Simulation summary

r²SCAN+rVV10 shifted to the HSE06 gap run on Np1 Rb3 S8 Sc3 [#166] finished: index of refraction at 589 nm for light polarized perpendicular to the c-axis = 2.27, n (E ∥ c, λ = 589 nm) = 2.09
r²SCAN+rVV10 shifted to the HSE06 gap run on Cl2 Np1 Se2 [#12] finished: refractive index at 589 nm at 51° to the c axis = 1.81, refractive index for 589 nm light polarised at an angle of 12° to the b-axis = 2.46, refractive index n at 27° from [100] (λ = 589 nm) = 2.75
r²SCAN shifted to the HSE06 gap run on Ga1 Mn1 Nd3 S7 [#173] finished: index of refraction at 589 nm for light polarized perpendicular to the c-axis = 2.64, n (E ∥ c, λ = 589 nm) = 2.69
r²SCAN shifted to the HSE06 gap run on Ag2 F6 Ga1 Tl1 [#148] finished: index of refraction at 589 nm for light polarized perpendicular to the c-axis = 1.75, n (E ∥ c, λ = 589 nm) = 1.78
r²SCAN+rVV10 shifted to the HSE06 gap run on Ge1 P1 Sb1 [#6] finished: refractive index at 589 nm at 30° to the c axis = 4.46, refractive index n at 41° from [100] (λ = 589 nm) = 4.32, index of refraction for b-polarized light (589 nm) = 4.50
r²SCAN shifted to the HSE06 gap run on Zn(BH4)2 [I4122] finished: index of refraction at 589 nm for light polarized perpendicular to the c-axis = 1.47, n (E ∥ c, λ = 589 nm) = 1.50
r²SCAN shifted to the HSE06 gap run on Cl1 O3 Pu1 Ti1 [#12] finished: refractive index n at 50° from [100] (λ = 589 nm) = 2.19, refractive index at 589 nm at 33° to the c axis = 2.31, index of refraction for b-polarized light (589 nm) = 2.33
r²SCAN+rVV10 shifted to the HSE06 gap run on Rb3Tb3ZrS8 [R-3m] finished: index of refraction at 589 nm for light polarized perpendicular to the c-axis = 2.41, n (E ∥ c, λ = 589 nm) = 2.21